Simulation summary

With TM, we obtain for La2CrMoO8 [C2] (+1% uniaxial strain along [001]) a maximum local spin moment of 1.678 Bohr magnetons.

With LDA, we obtain for CsMgBiBr6 [No. 149] a formation enthalpy of -1.52 eV per atom.

With WC, we obtain for CaInSeS [No. 160] (on the lattice of CaYSeS) an electronic DOS in a window of about ±0.2 eV centered on the Fermi energy of 0.735 states/eV per atom and a mean magnitude of the group velocity on the Fermi surface of 2.293 10⁵ m/s.

Calculations on Mg5Se2Te3 [No. 160] with MACE-MPA-0+D3(BJ) (machine-learned potential) yield a volume per atom of 30.1 A^3/atom.